According to r2SCAN, Ni2Ba5 (C2/c, #15) has a N_5d(EF) of Ba in states/(eV·Ba atom) of 0.82 and a N_3d(EF) of Ni in states/(eV·Ni atom) of 0.23.